Computed values

VPdAu (space group Imm2)
functional: r2SCAN
E_form: -0.26 eV atom⁻¹

monoclinic CsS (space group Cm)
functional: r2SCAN
density ρ: 3.05 g/cm^3
cohesive energy (E_coh): 2.88 eV atom⁻¹
measured: CsS (Immm): density = 3.83 g/cm³

orthorhombic Li5NbP3 (space group Imm2), double counting: fixed, bands: r2scan, kelvin: 600
functional: r²SCAN+DMFT at 600 K with a fixed double counting, paramagnetic
paramagnetic DMFT band gap: 0.0 eV
mass enhancement m*/m from DFT+DMFT: 1.40
DMFT electronic specific heat coefficient per formula unit: 13.3 mJ/(mol K²)
maximum single-axis long-lived local moment of the paramagnetic phase from DMFT: 0.44 Bohr magnetons
largest DMFT instantaneous local moment m_inst along the spin quantisation axis: 1.74 Bohr magnetons

MgVO2 (space group Fd-3m)
functional: r2SCAN
density ρ: 4.65 g/cm^3
energy relative to competing phases: 25 meV/atom
cohesive energy (E_coh): 5.61 eV atom⁻¹

Ta2O2N (space group P-6c2)
functional: r2SCAN
density ρ: 11.62 g/cm^3
energy relative to competing phases: 45 meV/atom
cohesive energy (E_coh): 7.52 eV atom⁻¹
DOS at the Fermi level: 0.01 per eV per atom

trigonal K2SrTe2 (space group P-3m1)
functional: r²SCAN+rVV10
bulk modulus B: 22 GPa

monoclinic RhSbTeO6 (space group P21/c)
functional: r²SCAN+rVV10
calculated minimum direct band gap: 0.78 eV

Ag2InAs (space group Pmm2)
functional: r²SCAN+rVV10
E_form: -0.04 eV atom⁻¹

HfGeS (space group P4/nmm)
functional: r2SCAN
bulk modulus B: 133 GPa

monoclinic Ti2O3(TeO3) (space group P21)
functional: r²SCAN+rVV10
calculated minimum direct band gap: 2.72 eV

trigonal Nb3Pd4C3 (space group P3)
functional: r2SCAN
remark: the magnetic order is undecided
largest atomic magnetic moment: 0.38 Bohr magnetons
magnetic polarization J: 0.07 T
abs((N_↑ − N_↓)/(N_↑ + N_↓)) at EF: 26 %
energetic preference for ferromagnetism over the lowest-lying alternative ordering: 0.0 meV per magnetic atom

orthorhombic MgMn2B4 (space group Immm)
functional: r2SCAN
energy relative to competing phases: 78 meV/atom
DOS at the Fermi level: 0.30 per eV per atom

orthorhombic HfTe4 (space group Ibam)
functional: rev-vdW-DF2
E_form: -0.40 eV atom⁻¹

triclinic Ti2TaN2 (space group P-1)
functional: r2SCAN
E_form: -1.56 eV atom⁻¹

(001)-oriented monoclinic Mn11W3N14 surface (space group C2)
functional: r2SCAN
vacuum work function: 3.95 eV

monoclinic LaAl3Te6 (space group C2/m)
functional: r²SCAN+rVV10
average volume per atom: 33.0 Å³/atom

orthorhombic CaAl2SiC3 (space group Pnma)
functional: the RPA on formation and cohesion (on r²SCAN's orbitals)
RPA formation energy: -0.24 eV atom⁻¹
atomisation energy per atom within the random phase approximation (RPA): 5.07 eV atom⁻¹

orthorhombic Tl3In2O5(OH)5 (space group Pmn21)
functional: r²SCAN+rVV10
energy relative to competing phases: 7 meV/atom

orthorhombic SrInSi (space group Pnma), no spin
functional: r2SCAN
E_form: -0.48 eV atom⁻¹

tetragonal HfMn4P2 (space group P42/mnm)
functional: r2SCAN
largest atomic magnetic moment: 2.28 Bohr magnetons
magnetic polarization J: 0.00 T
abs((N_↑ − N_↓)/(N_↑ + N_↓)) at EF: 0.00 %
energetic preference for ferromagnetism over the lowest-lying alternative ordering: -97 meV per magnetic atom

rhombohedral Ta2Mo2C3 (space group R-3m)
functional: r2SCAN
density ρ: 11.86 g/cm^3
cohesive energy (E_coh): 7.58 eV atom⁻¹
DOS at the Fermi level: 0.303 per eV per atom

Sn2(PO4)F (space group P-1)
functional: r²SCAN+rVV10
density ρ: 4.59 g/cm^3
energy relative to competing phases: 10 meV/atom
cohesive energy (E_coh): 4.95 eV atom⁻¹

monoclinic Mg2HgO3 (space group C2/m)
functional: r²SCAN+rVV10
average volume per atom: 11.6 Å³/atom

orthorhombic gallium ferrite (space group Pna21)
functional: r²SCAN+U
E_form: -1.93 eV atom⁻¹